Formula & Space group & Case & Functional & Lattice thermal conductivity along c at 300 K by the Boltzmann equation in HSE06 [W/(m K)] & experiment \\
\hline
zircon lutetium orthovanadate & - & temperature: 300 & HSE06 & 7.22 & thermal conductivity = 8 W/(m K) (single crystal, along c, undoped, approximate literature average) \\
CaYbSe2 & R-3m & temperature: 300 & HSE06 & 3.63 & - \\
Tl$_{2}$La$_{2}$Ag$_{4}$ThTe$_{8}$ & C2/m & temperature: 300 & HSE06 & 0.27 & - \\
Ca2SnO4 & P-62m & temperature: 300 & HSE06 & 6.34 & - \\
beta-Sr2SiO4 & P21/c & temperature: 300 & HSE06 & 1.46 & - \\
half-Heusler LiAlGe & - & temperature: 300 & HSE06 & 17.51 & - \\
B$_{2}$O$_{3}$ (boron oxide) & Imm2 & temperature: 300 & HSE06 & 107.86 & B2O3 (amorphous): thermal conductivity = 0.58 W/(m K) (300 K) \\
CuAl$_{2}$Si$_{2}$As$_{5}$ & P1 & temperature: 300 & HSE06 & 21.77 & - \\
AlBO$_{3}$ (aluminum orthoborate) & Cmcm & temperature: 300 & HSE06 & 25.48 & - \\
LaZnGeH & P3m1 & temperature: 300 & HSE06 & 6.35 & - \\
ordered In$_{0.25}$Al$_{0.75}$N & Pmn2$_{1}$ & temperature: 300, grain: 20 & HSE06 & 83.68 & - \\
TiGe$_{2}$O$_{6}$ & P4$_{2}$/mnm & temperature: 300 & HSE06 & 21.52 & - \\
CaZr2Ge2O6(BO3)2 & R-3 & temperature: 300 & HSE06 & 4.29 & - \\
AlWO$_{4}$ & C2/m & temperature: 300 & HSE06 & 26.95 & - \\
Al$_{2}$Ta$_{6}$O$_{11}$ & P$\bar{3}$m1 & temperature: 300 & HSE06 & 18.16 & - \\
PtGeS & Pca2$_{1}$ & temperature: 300 & HSE06 & 31.31 & - \\
Lu2IBr5 & C2 & temperature: 300 & HSE06 & 0.62 & - \\